DFT results

Crystal & Symmetry & Method & Interband part of Im ε(ω) at a photon energy of 0.5 eV & Interband part of Im ε(ω) at a photon energy of 0.75 eV & Interband part of Im ε(ω) at a photon energy of 1 eV & Interband part of Im ε(ω) at a photon energy of 1.25 eV & Interband part of Im ε(ω) at a photon energy of 1.5 eV & Interband part of Im ε(ω) at a photon energy of 2 eV \\
\hline
tetragonal MgPt5Ge & P4/mmm & DFT-r2SCAN & 34 & 41 & 30 & 27 & 37 & 25 \\
Mn3Pt & P-4m2 & DFT-r2SCAN & 28 & 26 & 24 & 22 & 26 & 17 \\
monoclinic Au3Bi2Sb2 & C2/m & r²SCAN+rVV10 & 102 & 71 & 45 & 35 & 29 & 20 \\
LaHfIr2Al & I-4m2 & DFT-r2SCAN & 46 & 54 & 34 & 21 & 18 & 13 \\
orthorhombic Ru5Ir3 & Cmmm & DFT-r2SCAN & 61 & 45 & 54 & 49 & 47 & 43 \\
hexagonal La2Pd2GeSb & P-6m2 & DFT-r2SCAN & 24 & 17 & 28 & 22 & 25 & 9.2 \\
tetragonal Sc2NbZn & P4/mmm & DFT-r2SCAN & 72 & 47 & 38 & 29 & 23 & 18 \\
hexagonal LaAl3 (lanthanum trialuminide) & P63/mmc & DFT-r2SCAN & 125 & 73 & 56 & 53 & 40 & 25 \\